Computed values

| compound | space group | case | method | remark | computed VBM–CBM gap [eV] |
|---|---|---|---|---|---|
| (10-10)-oriented Y6AlSb2 surface | No. 189 | 7.1 Å film | HSE06 | - | 0.00 |
| CrCo5 | P1 | - | PBEsol | doubtful | 0.00 |
| Mg2Hg4S2Te3Se | No. 1 | - | PBEsol | doubtful: the gap is so narrow that the bands may be crossed or inverted | 0.05 |
| magnesium bismuthide | - | (0001) thin film, about 14 Å thick | HSE12s | - | 0.65 |